Pb5S3Te2 [R-3m], (11-20) surface, 8.6 Å film / PBEsol / electron affinity 3.63 eV